| Compound | Space group | System | measured | Functional | Remark | Result |
|---|---|---|---|---|---|---|
| HfN | P6_3/mmc | - | - | rev-vdW-DF2 | - | density of states within about 0.2 eV of the Fermi level 0.331 states/eV per atom; mean Fermi velocity 5.980 10⁵ m/s |
| CoPt2Ni | Cmmm | - | - | PBE | not the ground state; doubtful: it includes the strain energy of another functional's geometry | energy of formation -0.05 eV per atom |
| Hf2Zr3Ti3N8 | P2/m | -4.5% biaxial strain in the (001) plane | - | vdW-DF-cx | - | density of states within about 0.4 eV of the Fermi level 0.316 states/eV per atom; energy relative to the unstrained cell 108.9 meV/atom; mean in-plane stress, positive in tension -40.11 GPa |
| In3GaP2As2 | P-4m2 | - | - | r2SCAN | - | energy of formation -0.39 eV per atom |
| β-Ge3N4 | P6_3/m | - | - | PET-OMat-S (machine-learned potential) | - | volume 12.7 Å³ per atom |
| ZnGeN2 | R3m | - | - | PBE+D3(BJ) | - | shear modulus (Hill average) 75.70 GPa; Young's modulus (Hill average) 195.4 GPa; elastic constant C11 273.7 GPa; elastic constant C12 114.0 GPa; elastic constant C13 78.86 GPa; elastic constant C33 309.1 GPa |
| InGa2ScN4 | P-42m | - | - | PBEsol | - | lattice constant a 4.660 Å; lattice constant c 4.798 Å; density 5.661 g/cm³; mean distance to the nearest neighbour 2.006 Å; shortest distance from N to its first shell of neighbours 1.972 Å; longest distance from N to its first shell of neighbours 2.141 Å |
| GaN | - | +3% biaxial (0001) strain at constant perpendicular cell length | unstrained GaN (P63mc): hole mass 0.6 m_e (density-of-states) | LDA | - | hole mass (harmonic mean over directions) 0.346 m_e; energy relative to the unstrained cell 28.27 meV/atom; mean in-plane stress, positive in tension 12.61 GPa |
| rhombohedral graphite (C) | R-3m | started as C2/m | C (diamond, Fd-3m): shear modulus 536 GPa (isotropic-solid value), Young's modulus 1141 GPa (indenter tip) | rVV10 | - | shear modulus (Hill average) 113.0 GPa; Young's modulus (Hill average) 273.2 GPa; elastic constant C11 1037 GPa; elastic constant C12 182.0 GPa; elastic constant C13 -4.07 GPa; elastic constant C33 42.20 GPa |
| HfV3N4 | P4/mmm | - | - | PBEsol | - | density of states within about 0.2 eV of the Fermi level 0.811 states/eV per atom |
| HfZrN2 | C2/m | ordered, space group C2/m | - | r2SCAN | - | density of states within about 0.4 eV of the Fermi level 0.301 states/eV per atom; energy relative to the C2 order -0.007 meV/atom |
| MnI2 | - | sheet | - | PBE | not the ground state | electron affinity 4.02 eV |
| ScMn2Sb2 | P-3m1 | ε_biax = -2.4% in the (0001) plane | - | AM05 | - | net moment 0.00 μB per atom |
| CeB6 | Pm-3m | - | Debye temperature 520 K (diffraction, x-ray) | r2SCAN | - | Poisson's ratio (Hill average) 0.205; longitudinal speed of sound in a polycrystal 8.479 km/s; transverse speed of sound in a polycrystal 5.167 km/s; elastic Debye temperature 789.9 K |
| fluorite CaF2 | - | +2.4% biaxial (001) strain at constant perpendicular cell length | unstrained CaF2 (Fm-3m): electronic permittivity 2.04 | PBEsol | - | lowest optical phonon at the zone centre (negative if imaginary) 217.5 cm⁻¹; mean electronic relative permittivity 2.285 |
| GaAlAs2 | P-4m2 | ε_biax = -1.5% in the (001) plane | - | PBEsol | - | energy relative to the unstrained cell 3.792 meV/atom; mean in-plane stress, positive in tension -1.752 GPa |
| SmMn2Pd9 | R-3m | - | - | PBE | - | energy of formation -0.24 eV per atom |
| SnO2 | Fd-3m | pressurized to 1.5 GPa | SnO2 (P42/mnm): band gap 3.5 eV (n-type electrode) | GLLB-SC | - | calculated smallest direct gap 4.488 eV |
| TiAgAl | P3m1 | - | - | r2SCAN | without LO-TO splitting | top optical phonon 297 cm⁻¹ |
| NbZr2SnO8 | Amm2 | - | - | PBEsol | - | volume 11.3 Å³ per atom |
| GaAl6PAs6 | Cm | - | - | GFN1-xTB (tight binding) | without LO-TO splitting | top optical phonon 408 cm⁻¹ |
| Cd2SnGeO6 | R3 | pressurized to 16 GPa | - | PBE | - | volume 10.8 Å³ per atom |
| HfZrO4 | Pc | +2% biaxial strain in the (100) plane, other dimensions held | - | LDA | - | mean distance to the nearest neighbour 2.080 Å; shortest distance from O to its first shell of neighbours 2.043 Å; longest distance from O to its first shell of neighbours 2.289 Å |
| GaAl5P6 | Cm | - | - | GLLB-SC | - | calculated band gap 2.75 eV |